First-principles data

r²SCAN predicts that Ba4AsBr4Cl (#71) has an average electron effective mass of 0.51 m0. AM05 predicts that SnIn2MgO6 (#146) (uniaxial [1-100] strain of +1%) has a calculated lowest direct bandgap of 1.830 eV. r²SCAN gives ordered Mg0.5Cd0.5Te0.75S0.25 (#8) a ⟨ε∞⟩ of 5.835 and a directionally averaged long-wavelength refractive index of 2.416. r²SCAN gives InCu3Mg4 (#123) a density of states within about 0.2 eV of the Fermi energy of 0.261 states/eV per atom.